Calculations on Na3Cr2TiSe6 in C2/m with DFT-r2SCAN yield an electron effective mass along b of 0.80 m_e, an electron effective mass at 14° from the a axis of 1.8 m_e and an effective mass of electrons at an angle of 14° to the normal of the ab plane of 3.1 m_e.